First-principles data

We ran PBEsol on Si: the Si(001) surface with 2 Ge, 1 Si and 2 H added, structure e0fc2a and found that its energy difference ΔE with respect to the starting configuration is -0.60 eV.